First-principles data

A Zn atom (neighbours O at 1.87, 1.91 and 2.06 Å; nearest metal Ga at 2.66 Å; 1.68 Å from the defect) at an O vacancy with one H 3.4 Å away (charge 0; as H on metal; the missing O was bonded to 1 Ga and 3 Zn; the metals nearest to the vacant site are Zn at 1.7 Å, Ga at 1.8 Å, Zn at 2.0 Å, In at 3.2 Å and Ga at 3.5 Å) in a-InGaZnO (In:Ga:Zn = 3:2:1) was studied in HSE06 on r2SCAN geometries (remark: not checked against measurements; a learned potential made the glass; the isotropic part lacks core polarization; this form is never the stable one in HSE06), where its isotropic ⁶⁷Zn hyperfine coupling equals 153 MHz, its principal ⁶⁷Zn hyperfine value (smallest in size) equals 140 MHz, its principal ⁶⁷Zn hyperfine value (middle in size) equals 145 MHz and its principal ⁶⁷Zn hyperfine value (largest in size) equals 174 MHz.

A Zn atom (neighbours O at 1.90, 1.91 and 1.94 Å; nearest metal Ga at 3.04 Å; 4.52 Å from the defect) at an O vacancy with one H 2.9 Å away (charge 0; as H on metal; the missing O was bonded to 3 Ga; the metals nearest to the vacant site are Ga at 1.7 Å, Ga at 1.8 Å, Ga at 2.2 Å, Ga at 3.4 Å and Ga at 3.4 Å) in amorphous Ga-Zn oxide (Ga:Zn = 5:1) was studied in HSE06 on r2SCAN geometries (remark: not checked against measurements; a learned potential made the glass; the isotropic part lacks core polarization; this form is never the stable one in HSE06), where its isotropic ⁶⁷Zn hyperfine coupling equals 12.9 MHz, its principal ⁶⁷Zn hyperfine value (smallest in size) equals 11.8 MHz, its principal ⁶⁷Zn hyperfine value (middle in size) equals 12.7 MHz and its principal ⁶⁷Zn hyperfine value (largest in size) equals 14.2 MHz.

Within r2SCAN meta-GGA, a Zn atom (neighbours O at 1.91, 1.92, 2.06 and 2.06 Å; nearest metal Ga at 2.86 Å; 6.32 Å from the defect) at an O vacancy holding one H (charge 0; as H on metal; the missing O was bonded to 2 Ga and 2 Zn; nearest metals Ga at 1.8 Å, Zn at 1.8 Å, Zn at 2.5 Å, Ga at 2.6 Å and Zn at 3.3 Å) in a-InGaZnO (In:Ga:Zn = 1:1:4) (remark: not checked against measurements; a learned potential made the glass; it may ionize in a larger cell; the isotropic part lacks core polarization; this form is never the stable one in HSE06) is found to have an isotropic ⁶⁷Zn hyperfine coupling of 16.1 MHz, a principal ⁶⁷Zn hyperfine value (smallest in size) of 15.5 MHz, a principal ⁶⁷Zn hyperfine value (middle in size) of 15.7 MHz and a principal ⁶⁷Zn hyperfine value (largest in size) of 16.9 MHz.

A Zn atom (neighbours O at 1.91, 1.93, 2.11 and 2.48 Å; nearest metal Ga at 2.87 Å; 1.88 Å from the defect) at an O vacancy (charge +1; the missing O was bonded to 1 Ga and 2 Zn; nearest metals Ga at 1.6 Å, Zn at 1.9 Å, Zn at 2.1 Å, Ga at 2.9 Å and Zn at 3.4 Å) in Ga-Zn-O in the amorphous phase (Ga:Zn at. ratio 1:2) was studied in r2SCAN meta-GGA (remark: not checked against measurements; a learned potential made the glass; the isotropic part lacks core polarization; this form is never the stable one in HSE06), where its isotropic ⁶⁷Zn hyperfine coupling equals 19.2 MHz, its principal ⁶⁷Zn hyperfine value (smallest in size) equals 8.9 MHz, its principal ⁶⁷Zn hyperfine value (middle in size) equals 16.2 MHz and its principal ⁶⁷Zn hyperfine value (largest in size) equals 32.6 MHz.

A Zn atom (neighbours O at 1.88, 1.96 and 1.97 Å; nearest metal Zn at 2.87 Å; 2.32 Å from the defect) at an O vacancy with one H 4.1 Å away (charge 0; as H on metal; the missing O was bonded to 1 In, 1 Ga and 1 Zn; the metals nearest to the vacant site are In at 2.2 Å, Zn at 2.3 Å, In at 2.5 Å, Zn at 2.5 Å and Zn at 3.2 Å) in amorphous InGaZnO4 (cooled at 3 K/ps) was studied in r2SCAN meta-GGA (remark: not checked against measurements; a learned potential made the glass; the structure isn't a minimum in HSE06; it may ionize in a larger cell; the isotropic part lacks core polarization; this form is never the stable one in HSE06), where its isotropic ⁶⁷Zn hyperfine coupling equals 46.4 MHz, its principal ⁶⁷Zn hyperfine value (smallest in size) equals 44.0 MHz, its principal ⁶⁷Zn hyperfine value (middle in size) equals 44.3 MHz and its principal ⁶⁷Zn hyperfine value (largest in size) equals 50.7 MHz.

A Zn atom (neighbours O at 1.92, 1.94, 1.95 and 1.98 Å; nearest metal Zn at 2.90 Å; 4.97 Å from the defect) at an O vacancy holding one H (charge 0; as H on metal; the missing O was bonded to 1 Ga and 2 Zn; nearest metals Zn at 1.6 Å, Ga at 1.9 Å, Zn at 1.9 Å, Zn at 3.1 Å and Zn at 3.5 Å) in Ga-Zn-O in the amorphous phase (Ga:Zn at. ratio 1:5) was studied in r2SCAN meta-GGA (remark: not checked against measurements; a learned potential made the glass; it may ionize in a larger cell; the isotropic part lacks core polarization; this form is never the stable one in HSE06), where its isotropic ⁶⁷Zn hyperfine coupling equals 15.8 MHz, its principal ⁶⁷Zn hyperfine value (smallest in size) equals 14.3 MHz, its principal ⁶⁷Zn hyperfine value (middle in size) equals 15.2 MHz and its principal ⁶⁷Zn hyperfine value (largest in size) equals 18.0 MHz.

Within LAK on r2SCAN geometries, a Zn atom (neighbours O at 1.87, 1.93 and 1.99 Å; nearest metal Ga at 3.06 Å; 2.1 Å from the defect) at an O vacancy with one H 3.0 Å away (charge 0; as H on metal; the missing O was bonded to 2 Ga and 1 Zn; the metals nearest to the vacant site are Zn at 2.1 Å, In at 2.1 Å, In at 2.5 Å, Ga at 3.2 Å and Ga at 3.6 Å) in a-InGaZnO (In:Ga:Zn = 2:3:1) (remark: not checked against measurements; a learned potential made the glass; the isotropic part lacks core polarization; this form is never the stable one in HSE06) is found to have an isotropic ⁶⁷Zn hyperfine coupling of 14.1 MHz, a principal ⁶⁷Zn hyperfine value (smallest in size) of 8.3 MHz, a principal ⁶⁷Zn hyperfine value (middle in size) of 12.1 MHz and a principal ⁶⁷Zn hyperfine value (largest in size) of 21.9 MHz.